Task: estimate the DFT-r2SCAN result for orthorhombic ScSi in Pnma.
Answer: absorption of a small sphere in water (400 to 700 nm) 14 μm²/μm³ and absorption of a small sphere in water (700 to 1350 nm) 6.7 μm²/μm³

Task: estimate the DFT-r2SCAN result for NbZnAl in Amm2.
Answer: absorption of a small sphere in water (400 to 700 nm) 13 μm²/μm³ and absorption of a small sphere in water (700 to 1350 nm) 4.2 μm²/μm³

Q: What does DFT-r2SCAN give for rhombohedral Ni3Se2 in R32?
A: The absorption of a small sphere in water (400 to 700 nm) is 27 μm²/μm³ and the absorption of a small sphere in water (700 to 1350 nm) is 4.7 μm²/μm³.

Q: What does DFT-r2SCAN give for tetragonal Hf2AuIn in P4/mmm?
A: The absorption of a small sphere in water (400 to 700 nm) is 18 μm²/μm³ and the absorption of a small sphere in water (700 to 1350 nm) is 5.6 μm²/μm³.

Task: estimate the DFT-r2SCAN result for monoclinic La3RhAu2 in C2/m.
Answer: absorption of a small sphere in water (400 to 700 nm) 23 μm²/μm³ and absorption of a small sphere in water (700 to 1350 nm) 3.8 μm²/μm³

Q: What does r2SCAN+rVV10 give for cubic Ba3InO in Pm-3m?
A: The absorption of a small sphere in water (400 to 700 nm) is 28 μm²/μm³ and the absorption of a small sphere in water (700 to 1350 nm) is 12 μm²/μm³.

Task: estimate the DFT-r2SCAN result for tetragonal LaCo2B2 in I4/mmm.
Answer: absorption of a small sphere in water (400 to 700 nm) 18 μm²/μm³ and absorption of a small sphere in water (700 to 1350 nm) 6.0 μm²/μm³

Q: What does DFT-r2SCAN give for orthorhombic HfZr2C2 in Immm?
A: The absorption of a small sphere in water (400 to 700 nm) is 16 μm²/μm³ and the absorption of a small sphere in water (700 to 1350 nm) is 7.3 μm²/μm³.